Cs₃AuGe₄(100) slab in #59, 7.1 Å thick film; HSE06 hybrid DFT; calculated min. direct gap: 1.147 eV